First-principles data

formula & space group & case & functional & remark & electron affinity χ [eV] \\
\hline
GeSnI$_{4}$ & - & freestanding sheet & rSCAN & - & 3.97 \\
(100)-oriented ZnCdMgO$_{3}$ surface & Imm2, no. 44 & film 5.0 angstroms in thickness & DFT (LDA) & - & 4.66 \\
(11$\bar{2}$0)-oriented Zn$_{2}$HgMgO$_{4}$ surface & P3m1, no. 156 & film 5.0 angstroms in thickness & WC & - & 3.91 \\
SnO$_{2}$ & - & thin film exposing the (100) face, film thickness ~12 Å & DFT-HSE06 & - & 6.29 \\
AgP$_{2}$BiSe$_{6}$ & - & freestanding sheet & DFT-PBE & doubtful & 4.28 \\
(100)-oriented ZnLiKS$_{2}$ surface & I$\bar{4}$m2, no. 119 & film 3.9 angstroms in thickness & MS2 & - & 1.89 \\
Sn4C3Ge & P3m1 & (11-20) surface, 9.4 Å film & DFT-PBE & - & 4.42 \\
(11$\bar{2}$0)-oriented Si$_{2}$GeSn surface & R3m, no. 160 & film thickness: 8.2 Å, termination: H & DFT-PBE & - & 3.31 \\
ScInSe3 & P3m1 & sheet, 1 layer & PBE+D3(BJ) & doubtful & 3.89 \\
LiBO2 & P21/c & (010) surface, 4.4 Å film & DFT-r2SCAN & doubtful: the cell's symmetry or starting geometry may have kept it from a lower structure & 1.70 \\
Na3PS4 & - & (001) film, about 14 Å thick (on the ordered crystal's own axes), with O for the outermost S & DFT-PBE & - & 2.52 \\
(11$\bar{2}$0)-oriented GaInSb$_{2}$ surface & P3m1, no. 156 & film 6.7 angstroms in thickness & DFT-HSE06 & - & 4.24 \\
(110)-oriented rutile GeO$_{2}$ surface & P4$_{2}$/mnm, no. 136 & film 15.6 angstroms in thickness & DFT-PBE & - & 6.11 \\
NaLiAl2S4 & P3m1 & (11-20) surface, 7.7 Å film & DFT-PBE & - & 3.41 \\
InTe & R3m & sheet, 2 layers & PBE0@PBE & - & 3.52 \\
In$_{4}$Se$_{3}$S & Cm, no. 8 & freestanding sheet, 2 layers thick & r²SCAN+rVV10 & doubtful & 4.48 \\